Computed values

Task: estimate the DFT-r2SCAN result for Ni5GaB2 (Immm).
Answer: interband ε2 (3 eV) 11 and interband ε2 (5 eV) 10

Q: What does DFT-r2SCAN give for Ni2Mg2Y5 (Cmce, orthorhombic)?
A: The interband ε2 (3 eV) is 9.9 and the interband ε2 (5 eV) is 4.0.